Simulation summary

r²SCAN gives layered hexagonal (held flat) ZnO with Li on 25% of the cation sites and Ga on 25% of the cation sites (stress-free, one quasi-random Zn24Li12Ga12O48 cell) (remark: the same calculation in HSE06 missed its lab check) a calculated bandgap (counting any defect levels) of 0.96 eV.

HSE06 on r2SCAN+rVV10 geometries gives vacancy-compensated Nd-doped Pca2₁ ZrO₂, Nd on 6.25% of cation sites and vacancies on 1.56% of O sites (epitaxially strained to the (001) plane of the polar phase at +2% biaxial strain, in its own lowest-energy orientation, single Zr₃₀Nd₂O₆₃ SQS) (remark: not checked against measurements; 4f levels left out) a calculated bandgap (counting any defect levels) of 4.86 eV.

HSE06 on r2SCAN+rVV10 geometries gives the polar o-phase of ZrO₂ (Pca2₁) ((101)-oriented layer strained biaxially by -3%, whole-crystal polarization flip in which oxygen goes through the planes of metal atoms, by way of Pbcm) a calculated bandgap (at the transition state) of 5.56 eV.

r2SCAN+rVV10 predicts that non-polar orthorhombic (Pbcn) HfO2 with Sc on 6.25% of the cation sites and V on 6.25% of the cation sites (stress-free, one quasi-random Hf28Sc2V2O64 cell) (remark: not checked against measurements) has a calculated bandgap (counting any defect levels) of 2.49 eV.

HSE06 on r2SCAN+rVV10 geometries predicts that rutile TiO₂ with 1 Ti replaced by In and 1 by V in a supercell of 16 formula units (space group Cm, lowest-energy configuration sampled, fully relaxed at zero pressure) (remark: not checked against measurements) has a calculated bandgap of 3.06 eV.

HSE06 on r2SCAN+rVV10 geometries predicts that polar orthorhombic (Pca21) Hf0.5Zr0.5O2 with Sr on 6.25% of the cation sites and compensating vacancies on 3.12% of the O sites (clamped to the polar phase's (111) plane at -2% biaxial strain, in its own lowest orientation, one quasi-random Hf15Zr15Sr2O62 cell) (remark: not checked against measurements) has a calculated bandgap (counting any defect levels) of 5.35 eV.

HSE06 on r2SCAN+rVV10 geometries gives wurtzite GaN with Be on 25% of the cation sites and Hf on 25% of the cation sites (stress-free, one quasi-random Ga24Be12Hf12N48 cell, lowest unconstrained path found for polarization reversal in 48 formula units) a calculated bandgap (at the transition state) of 3.24 eV.

HSE06 on r2SCAN+rVV10 geometries gives rock salt Al0.67Sc0.33N with Zn on 8.33% of the cation sites and Ti on 8.33% of the cation sites (stress-free, one quasi-random Al24Sc16Ti4Zn4N48 cell) (remark: this method missed its lab check) a calculated bandgap (counting any defect levels) of 1.14 eV.

GGA-PBEsol predicts that Zn and Ti co-doped wurtzite GaN (16.7% and 16.7% of cation sites, respectively) ((0001) film, -2% biaxial strain, one Ga₃₂Zn₈Ti₈N₄₈ SQS) (remark: the same calculation in HSE06 missed its lab check) has a calculated bandgap (counting any defect levels) of 1.20 eV.

GGA-PBEsol gives rock-salt BaO with 1 Mg for Ba in 16 formula units (stress-free, space group R3m) (remark: not checked against measurements) a calculated bandgap of 2.14 eV.

HSE06 on r2SCAN+rVV10 geometries predicts that vacancy-compensated Y-doped Pca2₁ HfO₂, Y on 6.25% of cation sites and vacancies on 1.56% of O sites ((111)-oriented film at 0% epitaxial strain, biaxial, one Hf₃₀Y₂O₆₃ special quasirandom structure, uniform switching through the Pbcm phase, oxygen ions passing through the cation planes) has a calculated bandgap (at the transition state) of 4.88 eV.

HSE06 on r2SCAN+rVV10 geometries gives polar orthorhombic (Pca21) Hf0.5Zr0.5O2 with Al on 6.25% of the cation sites and W on 3.12% of the cation sites (stress-free, one quasi-random Zr15Hf14Al2WO64 cell) (remark: not checked against measurements) a calculated bandgap (counting any defect levels) of 4.02 eV.

HSE06 on r2SCAN+rVV10 geometries predicts that wurtzite GaN with Zn on 4.17% of the cation sites and Sn on 4.17% of the cation sites (stress-free, one quasi-random Ga44Zn2Sn2N48 cell) (remark: this method missed its lab check) has a calculated bandgap (counting any defect levels) of 2.85 eV.

HSE06 on r2SCAN+rVV10 geometries gives tetragonal (P42/nmc) HfO₂:Ba with Ba at a cation-site fraction of 6.25% and compensating V_O at an O-site fraction of 3.12% (epitaxially strained to the (111) plane of the polar phase at +2% biaxial strain, in its own lowest-energy orientation, single Hf₃₀Ba₂O₆₂ SQS) (remark: not checked against measurements; the tetragonal cell is distorted, and is tetragonal only on average) a calculated bandgap (counting any defect levels) of 5.74 eV.

HSE06 on r2SCAN+rVV10 geometries predicts that polar orthorhombic (Pca21) Hf0.5Zr0.5O2 with Y on 6.25% of the cation sites and H on 3.12% of the anion sites (stress-free, one quasi-random Hf15Zr15Y2O62H2 cell, uniform polarization reversal with oxygen crossing the cation planes, through Pbcm) has a calculated bandgap (at the transition state) of 5.76 eV.

HSE06 on r2SCAN+rVV10 geometries gives NbOI₂-type monolayer NbOI₂ (uniaxially strained by +4% along the halide-bridged axis, chain direction fixed, relaxation started from a polar structure) (remark: not checked against measurements) a calculated bandgap of 1.67 eV.

HSE06 on r2SCAN+rVV10 geometries gives rock salt ZnO with S on 8.33% of the anion sites (fully relaxed Zn₄₈O₄₄S₄ supercell) (remark: this method missed its lab check) a calculated bandgap (counting any defect levels) of 2.26 eV.

HSE06 on r2SCAN+rVV10 geometries predicts that Sr,W co-doped antipolar orthorhombic Pbca Hf₀.₅Zr₀.₅O₂ with 6.25% Sr and 6.25% W on the cation sites (relaxed lattice parameters and positions (zero stress), one Hf₁₄Zr₁₄Sr₂W₂O₆₄ SQS, no configurational averaging) (remark: not checked against measurements) has a calculated bandgap (counting any defect levels) of 3.80 eV.

HSE06 on r2SCAN+rVV10 geometries predicts that polar orthorhombic (Pca21) HfO2 with La on 6.25% of the cation sites, compensating vacancies on 1.56% of the O sites and uncompensated vacancies on 3.12% of the O sites (stress-free, one quasi-random Hf30La2O61 cell, uniform polarization reversal through the tetragonal structure) (remark: an electronic state is unsure; the tetragonal structure is distorted) has a calculated bandgap (at the transition state) of 1.71 eV.